Simulation summary

DFT (r2SCAN) run on L21 ScCo2Sn finished: magnetic moment per atom = 0.0 Bohr magnetons per atom; vs observed: saturation moment per atom 0.255 μB (at 4.2 or 5 K)
DFT-PBE run on Ta5WB4 (P4/m) finished: atomic volume = 13 Å3/atom